{"compound": "NbAl3", "space_group": "I4/mmm", "system": "Ga on Nb's site, rich limits set by the pure elements or spontaneous vacancies, ignoring other compounds", "method": "optB86b-vdW on r²SCAN geometries", "remark": "not checked against measurements", "dissolution energy of Ga from bulk Ga (Nb-rich) [eV]": 3.27, "dissolution energy of Ga from bulk Ga (Al-rich) [eV]": 1.60}
{"compound": "excess Ru atom in non-crystalline Sc₂O₃", "system": "charge +1, Fermi level at mid-gap, mean over cells' lowest sites", "method": "PBEsol on r²SCAN geometries", "remark": "not checked against measurements; a learned potential made the glass", "solution energy referenced to bulk Ru [eV]": 2.74, "insertion energy relative to an isolated Ru atom [eV]": -5.03}
{"compound": "an extra Co atom in amorphous sp²-bonded BN", "system": "charge +2, Fermi level at mid-gap, mean over cells' lowest sites", "method": "PBEsol on r²SCAN geometries", "remark": "not checked against measurements; the glass is a bond-switching model; the glass settled further in some cells", "solution energy referenced to bulk Co [eV]": 2.87, "insertion energy relative to an isolated Co atom [eV]": -2.95}
{"compound": "excess W atom in non-crystalline GeS₂", "system": "charge +2, Fermi level at mid-gap, mean over cells' lowest sites", "method": "PBEsol on r²SCAN geometries", "remark": "not checked against measurements; a learned potential made the glass; the guest binds to a flaw of the glass in some cells", "solution energy referenced to bulk W [eV]": 0.27, "insertion energy relative to an isolated W atom [eV]": -8.88}
{"compound": "dipalladium silicide", "space_group": "P-62m", "system": "antimony dopant on a palladium site, the lowest of the inequivalent sites, rich limits set by the pure elements or spontaneous vacancies, ignoring other compounds", "method": "optB86b-vdW on r²SCAN geometries", "remark": "not checked against measurements", "dissolution energy of Sb from bulk Sb (Pd-rich) [eV]": 1.97, "dissolution energy of Sb from bulk Sb (Si-rich) [eV]": 0.96}
{"compound": "titanium monosilicide", "space_group": "Pnma", "system": "aluminum dopant on a silicon site, rich limits set by the pure elements or spontaneous vacancies, ignoring other compounds", "method": "PBEsol on r²SCAN geometries", "remark": "not checked against measurements", "dissolution energy of Al from bulk Al (Ti-rich) [eV]": -0.63, "dissolution energy of Al from bulk Al (Si-rich) [eV]": 1.08}
{"compound": "RuAl", "space_group": "Pm-3m", "system": "Ca on Al's site, rich limits set by the pure elements or spontaneous vacancies, ignoring other compounds", "method": "PBEsol on r²SCAN geometries", "remark": "not checked against measurements", "dissolution energy of Ca from bulk Ca (Ru-rich) [eV]": 2.26, "dissolution energy of Ca from bulk Ca (Al-rich) [eV]": 3.51}
{"compound": "iridium(IV) oxide", "space_group": "P4₂/mnm", "system": "cobalt dopant on an iridium site, rich limits set by the pure elements or spontaneous vacancies, ignoring other compounds", "method": "PBEsol on r²SCAN geometries", "remark": "not checked against measurements", "dissolution energy of Co from bulk Co (Ir-rich) [eV]": -0.36, "dissolution energy of Co from bulk Co (O-rich) [eV]": -3.02}
{"compound": "excess Ga atom in non-crystalline Al₃O₃N", "system": "charge +1, Fermi level at mid-gap, mean over cells' lowest sites", "method": "r2SCAN", "remark": "not checked against measurements; a learned potential made the glass", "solution energy referenced to bulk Ga [eV]": 1.39, "insertion energy relative to an isolated Ga atom [eV]": -1.45}
{"compound": "an extra Rh atom in amorphous Zr2Al2O7", "system": "charge +1, Fermi level at mid-gap, mean over cells' lowest sites", "method": "PBEsol on r²SCAN geometries", "remark": "not checked against measurements; a learned potential made the glass", "solution energy referenced to bulk Rh [eV]": 1.96, "insertion energy relative to an isolated Rh atom [eV]": -4.71}
{"compound": "niobium subnitride", "space_group": "P-31m", "system": "sodium dopant on a niobium site, rich limits set by the pure elements or spontaneous vacancies, ignoring other compounds", "method": "PBEsol on r²SCAN geometries", "remark": "not checked against measurements", "dissolution energy of Na from bulk Na (Nb-rich) [eV]": 2.80, "dissolution energy of Na from bulk Na (N-rich) [eV]": 1.19}
{"compound": "titanium(IV) carbide", "space_group": "Fm-3m", "system": "indium dopant on a titanium site", "method": "PBEsol on r²SCAN geometries", "remark": "not checked against measurements", "defect formation energy of dissolved In, chemical potentials fixed by bulk In and bulk Ti [eV]": 7.09}
{"compound": "an extra Ni atom in amorphous GeSe", "system": "charge 0, mean over cells' lowest sites", "method": "r2SCAN", "remark": "not checked against measurements; a learned potential made the glass", "solution energy referenced to bulk Ni [eV]": -0.36, "insertion energy relative to an isolated Ni atom [eV]": -4.95}
{"compound": "an extra Al atom in amorphous Ru50Ti50", "system": "relaxed from the largest voids, mean over sites", "method": "RPBE on r²SCAN geometries", "remark": "not checked against measurements; a learned potential made the glass", "solution energy referenced to bulk Al [eV]": -0.59, "solution energy at the saddle point of the lowest-barrier hop, relative to bulk Al [eV]": 0.66}
{"compound": "extra Rh atom in amorphous SiO₂ with one OH group per six Si", "system": "charge 0, mean over cells' lowest sites", "method": "r2SCAN", "remark": "not checked against measurements; the glass is a bond-switching model", "solution energy referenced to bulk Rh [eV]": 3.20, "insertion energy relative to an isolated Rh atom [eV]": -2.20}
{"compound": "tungsten monocarbide", "space_group": "P-6m2", "system": "germanium dopant on a carbon site", "method": "PBEsol on r²SCAN geometries", "remark": "not checked against measurements", "heat of solution of germanium (references: bulk Ge, diamond-phase carbon) [eV]": 4.61}